Computed values

Ta in Im-3m, in biaxial tension in (100), equal strains in the plane, free along its normal | r2SCAN (remark: not checked against measurements; the functionals may not fail in the same way) | ideal biaxial strength (first peak of the true stress): 6.43 GPa | engineering biaxial strain at the peak stress: 3.5 % | ratio of the ideal strength to the biaxial modulus: 0.028
AlN in P63mc, wurtzite structure, in biaxial tension in (11-20), equal strains in the plane, free along its normal | PBEsol (remark: not checked against measurements) | ideal biaxial strength (first peak of the true stress): 40.2 GPa | engineering biaxial strain at the peak stress: 16 %
GaN in P63mc, No. 186, wurtzite, equibiaxial tensile strain in the (0001) plane, out-of-plane stress relaxed | r2SCAN (remark: not checked against measurements) | ideal biaxial strength (first peak of the true stress): 32.8 GPa | engineering biaxial strain at the peak stress: 14 % | ratio of the ideal strength to the biaxial modulus: 0.073
HfO2 in P21/c, No. 14, baddeleyite-type, a < b < c setting, β = 100°, isotropic in-plane tensile strain in (010), stress-free along the normal | HSE06 on r²SCAN geometries (remark: not checked against measurements; in r2SCAN an instability sets in before the peak) | ideal biaxial strength (estimated at r2SCAN's peak strain): 14.4 GPa
CoSi2 in Fm-3m, No. 225, CaF2-type, (100) biaxial tension, equal in-plane strains, zero out-of-plane normal stress | RPBE (remark: not checked against measurements; in r2SCAN an instability sets in before the peak) | ideal biaxial strength (first peak of the true stress): 27.7 GPa | engineering biaxial strain at the peak stress: 24 %